DFT (PBEsol) predicts that tetragonal KMnTe$_2$ in I-4m2, no. 119 has a magnetization M of 1.00 μB/atom.